1. Sn on Zn's site with added H near the interface of amorphous Al2O3 on ZnO(11-20), depth in ZnO = 2.3 Å, relative to interface 1: HSE (remark: one site in one model; this method missed its lab check) defect transition level (+3/+1) above EV of ZnO 2.33 eV